Simulation summary

According to r2SCAN, Zn$_{8}$Mg$_{3}$Ba$_{3}$ in Immm has a spectral extent of optical hyperbolicity of 0.00 eV and a mean interband ε″ (800–2500 nm) of 53. According to r2SCAN, full-Heusler GaZrCo$_{2}$ in Fm-3m has an unscreened Drude plasma energy of 3.85 eV, an energy of the lowest-lying plasmon of 15.83 eV, a solar energy absorption of an opaque layer of 50 %, a visible transmittance T$_{vis}$ at a film thickness of 10 nm of 24 % and a mean interband ε″ (800–2500 nm) of 15. At the r²SCAN+U level, CoAgF$_{3}$ in P-1 shows an E$_{f}$ of -1.85 eV per atom. At the r2SCAN level, K$_{2}$CaSi$_{2}$O$_{8}$C in P6$_{3}$22 shows an energy separation ΔE to the next valence band of 0.00 eV. At the r2SCAN level, NbAs (niobium arsenide) in I4$_{1}$md shows a N_4d(E$_{F}$) of Nb in states/(eV·Nb atom) of 0.11, a N_4s(E$_{F}$) of As in states/(eV·As atom) of 0.00 and a N_4p(E$_{F}$) of As in states/(eV·As atom) of 0.012. According to r2SCAN, Zn$_{4}$Au$_{3}$Pt$_{2}$ in C2/m has a DOS at E$_{F}$ with SOC of 0.22 per eV per atom. According to r²SCAN+rVV10, AuSbTe in P3m1 has an Im ε$_{inter}$ at ħω = 0.5 eV of 105, an Im ε$_{inter}$ at ħω = 0.75 eV of 182, an Im ε$_{inter}$ at ħω = 1 eV of 79, an Im ε$_{inter}$ at ħω = 1.25 eV of 52, an Im ε$_{inter}$ at ħω = 1.5 eV of 43 and an Im ε$_{inter}$ at ħω = 2 eV of 21. At the r²SCAN+rVV10 level, HfS$_{2}$ (hafnium disulphide) in R-3m shows an average net Bader charge per Hf atom of 2.24 e and an average net Bader charge per S atom of -1.12 e. According to r²SCAN+rVV10, Rb$_{6}$BrCl$_{2}$F$_{3}$ in C2/m has a size of the Cl NMR quadrupolar coupling C$_{Q}$ of 3.16 MHz and a highest nuclear quadrupole resonance frequency of chlorine of 1.58 MHz. At the r2SCAN level, SnPt$_{15}$Mn$_{4}$ in P4/mmm shows a plasma energy ħω_p of 4.01 eV, an rms Fermi velocity ⟨v_F²⟩^(1/2) of 3.69 ×10⁵ m/s, a resistivity–mean free path product (ρλ) of 12.9 ×10⁻¹⁶ Ω m², a plasma frequency along the direction where it is lowest of 3.21 eV, a largest principal value of ω$_{p}$ of 4.35 eV and a ρλ along the most favorable axis of 11.2 ×10⁻¹⁶ Ω m². At the r2SCAN level, Pt$_{3}$NiSc$_{4}$ in Pmmm shows an Im ε$_{inter}$ at ħω = 3 eV of 5.5 and an Im ε$_{inter}$ at ħω = 5 eV of 17. According to r2SCAN, YbSbO$_{4}$ in P-1 has an E$_{f}$ of -2.44 eV per atom.